LDA on r²SCAN+rVV10 geometries gives a w-Al$_{0.67}$Sc$_{0.33}$N(0001) capacitor (Pt(111) electrodes, shorted, V = 0) (8 cation planes thick, ordered alloy with zigzag chains of the rarer cation, fcc Pt strained to fit the film, abrupt single-domain model, with 1/3 N added for each outermost cation at its top interface, polarized toward the top interface) (remark: not checked against measurements; includes any change in the interface's reconstruction) a formation energy with respect to the stoichiometric interface and N$_2$ at 0 K, without corrections of -0.18 eV per N added.
LDA on r²SCAN+rVV10 geometries gives a shorted capacitor of wurtzite Al0.67Sc0.33N (0001) between Al(111) electrodes (8 cation planes thick, ordered alloy with zigzag chains of the rarer cation, fcc Al strained to fit the film, abrupt single-domain model, with 1 N added for each outermost cation at its top interface, polarized away from the top interface) (remark: not checked against measurements; an electrode reconstructed; an electrode reconstructed in the reference capacitor; includes any change in the interface's reconstruction) a formation energy with respect to the stoichiometric interface and N$_2$ at 0 K, without corrections of -3.01 eV per N added.
r²SCAN+rVV10 predicts that a wurtzite-phase Al$_{0.67}$Sc$_{0.33}$N (0001) layer between two grounded Ti-terminated TiN (111) contacts (8 cation planes thick, ordered alloy with zigzag chains of the rarer cation, rock-salt TiN strained to fit the film, single domain, with 1/3 N added for each outermost cation at its top interface, polarized away from the top interface) (remark: not checked against measurements; the electrode is strained by up to 5.6%; an interface reacted; includes any change in the interface's reconstruction) has a formation energy with respect to the stoichiometric interface and N$_2$ at 0 K, without corrections of -1.30 eV per N added.
RPBE on r²SCAN+rVV10 geometries predicts that (001)-oriented polar orthorhombic Hf$_{0.5}$Zr$_{0.5}$O$_2$ (space group Pca2_1) between short-circuited (110)-oriented tungsten electrodes (thickness 8 cation layers, ordered alloy, bcc-W strained to the film's in-plane lattice, single domain, abrupt interfaces, cubic fluorite as the polarization reference, top interface enriched by 1/2 N per outermost cation, polarization pointing down) (remark: not checked against measurements; includes any change in the interface's reconstruction) has a formation energy with respect to the stoichiometric interface and N$_2$ at 0 K, without corrections of -1.50 eV per N added.
LDA on r²SCAN+rVV10 geometries predicts that a w-Al$_{0.67}$Sc$_{0.33}$N(0001) capacitor (Mo(110) electrodes, shorted, V = 0) (8 cation planes thick, ordered alloy with zigzag chains of the rarer cation, bcc Mo strained to fit the film, abrupt single-domain model, with 1 N added for each outermost cation at its top interface, polarized toward the top interface) (remark: not checked against measurements; includes any change in the interface's reconstruction) has a formation energy with respect to the stoichiometric interface and N$_2$ at 0 K, without corrections of -2.14 eV per N added.
RPBE on r²SCAN+rVV10 geometries gives (001)-oriented polar orthorhombic Hf$_{0.5}$Zr$_{0.5}$O$_2$ (space group Pca2_1) between short-circuited (110)-oriented molybdenum electrodes (thickness 8 cation layers, ordered alloy, bcc-Mo strained to the film's in-plane lattice, single domain, abrupt interfaces, cubic fluorite as the polarization reference, top interface enriched by 1/2 N per outermost cation, polarization pointing down) (remark: not checked against measurements; includes any change in the interface's reconstruction) a formation energy with respect to the stoichiometric interface and N$_2$ at 0 K, without corrections of -1.29 eV per N added.
PBEsol on r²SCAN+rVV10 geometries predicts that (111)-oriented polar orthorhombic Hf$_{0.5}$Zr$_{0.5}$O$_2$ (space group Pca2_1) between short-circuited (0001)-oriented ruthenium electrodes (hcp ruthenium strained onto a cation-ordered film of 6 cation planes, sharp-interface monodomain model, P relative to the cubic CaF₂-type structure, 1/2 nitrogen atom inserted per terminal cation at the upper interface, polarized from bottom to top) (remark: not checked against measurements; includes any change in the interface's reconstruction) has a formation energy with respect to the stoichiometric interface and N$_2$ at 0 K, without corrections of -1.11 eV per N added.